Computed values

Y4CaSe5 (#87) by r²SCAN => V_zz(Ca) -0.39 ×10²¹ V/m², EFG asymmetry parameter η at the Ca site 0.00, magnitude of C_Q(Ca) 0.386 MHz, highest Ca NQR frequency 0.083 MHz
Ga4Ir3CoY2 (#115) by r²SCAN => volume per atom 18 Å^3/atom
TiVBr6 (P-31m) by r²SCAN+U+rVV10 => electron DOS effective mass 6.5 m_0, electron effective density of states (Nc) at 300 K 4.1e+20 cm⁻³, gap to the next-higher conduction band in the same spin channel 0.21 eV, effective mass (holes) 6.9 m_0, m_dh* 12 m_0, VB effective density of states at 300 K 1e+21 cm⁻³
InAu2Ba2 (#127) by r²SCAN => width of the photon-energy range with hyperbolic dispersion 0.00 eV, interband ε_2 averaged over 800–2500 nm 27
Ga3InBa2Ge4 (#115) by r²SCAN => R at λ = 450 nm 60 %, R at λ = 550 nm 56 %, R at λ = 633 nm 54 %, R at λ = 650 nm 54 %
CuAg2FrSe2 (#12) by r²SCAN+rVV10 => formation energy -0.5 eV atom⁻¹
IrLaPN (#129) by r²SCAN => absorption cross section per unit volume of a small sphere in water from 400 to 700 nm 10 μm²/μm³, absorption cross section per unit volume of a small sphere in water from 700 to 1350 nm 5.6 μm²/μm³
BiYCa2O6 (#148) by r²SCAN => shortest Bi–O distance 2.10 Å, shortest Y–O distance 2.25 Å, shortest Ca–O distance 2.31 Å
Bi3Mg2Sb3O14 (R-3m) by r²SCAN shifted to the HSE06 gap + spin-orbit coupling => threshold energy for direct absorption of 1 per micrometer 3.92 eV, calculated optical absorption onset relative to E_g 0.37 eV, threshold energy for direct absorption of 10 per micrometer 4.24 eV, coefficient of direct absorption for 589 nm light 0.00 per μm, limiting efficiency of a 0.5-micrometre-thick solar cell based on the direct absorption spectrum 0.2 %
Ag2BaSiTeS3 (#8) by r²SCAN+rVV10 => ΔE_hull 87 meV atom⁻¹, E_coh per atom 4.07 eV atom⁻¹, D_calc 5.06 g/cm3, formation energy with SOC -0.929 eV atom⁻¹
TiAgAl6 (P-6m2) by r²SCAN => average Bader volume per Ti atom 12.3 Å³, average Bader volume per Ag atom 21.3 Å³, average Bader volume per Al atom 16.1 Å³
NiP3O9 (P-1) by r²SCAN+U => hole mass 2° off the bc-plane normal 14 m_0, hole mass 6° off the ab-plane normal 35 m_0
Zn2CaGe2 (#139) by r²SCAN => unscreened plasma frequency 3.96 eV, Fermi-surface rms average of v_F 7.30 ×10⁵ m/s, product of electrical resistivity ρ and carrier mean free path λ 24.7 ×10⁻¹⁶ Ω m², ω_p,min 3.47 eV, largest principal value of ω_p 4.19 eV, electrical resistivity times electron mean free path (ρ·λ) for transport along the best axis 23.3 ×10⁻¹⁶ Ω m²
CuYCaTe3 (#11) by r²SCAN+rVV10 => C46 1.0 GPa
InCu2Er2 (#127) by r²SCAN => wavelength of the dip in reflectivity 510 nm, R_min at the reflectivity dip 42 %
Sc6MoSb2 (P-62m) by r²SCAN (remark: metallic, and in good metals electrons carry most of the heat) => B/G 1.62, v_l 5.32 km/s, transverse wave speed c_T 3.10 km/s, mean acoustic wave velocity 3.44 km/s, Debye temperature (Θ_D) 361 K, glass limit of κ_lat 0.80 W m-1 K-1
MoTl2OF5 (#107) by r²SCAN+U+rVV10 => average Tl Bader charge 0.90 e, average Mo Bader charge 2.77 e, average O Bader charge -0.92 e, average F Bader charge -0.73 e
PdY4Ge3 (#25) by HSE => calculated band gap E_g 0.0 eV
Pt4GaSn (P4/mmm) by r²SCAN => shortest Pt–Ga distance 2.54 Å, shortest Pt–Sn distance 2.71 Å
RuNiFeGe (#216) by r²SCAN => interband part of Im ε(ω) at a photon energy of 0.5 eV 33, interband part of Im ε(ω) at a photon energy of 0.75 eV 16, interband part of Im ε(ω) at a photon energy of 1 eV 15, interband part of Im ε(ω) at a photon energy of 1.25 eV 13, interband part of Im ε(ω) at a photon energy of 1.5 eV 14, interband part of Im ε(ω) at a photon energy of 2 eV 22
CaCdAsH (R-3m) by r²SCAN => ΔE_hull 8 meV atom⁻¹, E_coh per atom 2.80 eV atom⁻¹, D_calc 4.72 g/cm3
Zn6AgPtSr2 (#12) by r²SCAN => width of the photon-energy range with hyperbolic dispersion 0.00 eV, interband ε_2 averaged over 800–2500 nm 45
CsAg2F6 (R-3) by r²SCAN => m_h* (ab plane) 8.9 m_0, c-axis hole effective mass 1.6 m_0
TiCoRuZn (P4mm) by r²SCAN => absorption cross section per unit volume of a small sphere in water from 400 to 700 nm 8.6 μm²/μm³, absorption cross section per unit volume of a small sphere in water from 700 to 1350 nm 4.2 μm²/μm³
Sn4Ti3Sc2 (#14) by r²SCAN => ρλ product along the least favorable axis 41.3 ×10⁻¹⁶ Ω m², spin polarization of the current 10 %
C16H17BrClNO2 (P-1) by r²SCAN+rVV10 => calculated direct gap E_g^dir 4.31 eV
Sn2Pd8Se (#12) by r²SCAN => L* 80, redness (a*) 0.00, CIE b* 8, C* 8
AuKF4 (#140) by r²SCAN + spin-orbit coupling => spin-splitting energy ΔE (VB) 0.00 meV, spin-splitting parameter α of the valence band 0.00 eV Å, energy separation of the spin-split conduction bands 0.00 meV, conduction-band spin-splitting constant α 0.00 eV Å
Pd3FeSc4 (#123) by r²SCAN => C11 134 GPa, C12 99.8 GPa, C13 76.2 GPa, C33 129 GPa, C44 32.3 GPa, C66 44.9 GPa
Rb3CeNp2S6 (C2/m) by HSE => calculated band gap E_g 1.6 eV
Zn4PtCa2Ge3 (#115) by r²SCAN => ρλ product along the least favorable axis 47.8 ×10⁻¹⁶ Ω m²
IrRh2Hf (#123) by r²SCAN => rigidity modulus 140 GPa, Young's modulus E 356 GPa, negative ratio of transverse to axial strain 0.27, D_calc 15.8 g/cm3, hydrostatic bulk modulus 259 GPa, universal anisotropy index (5G_V/G_R + K_V/K_R − 6) 0.54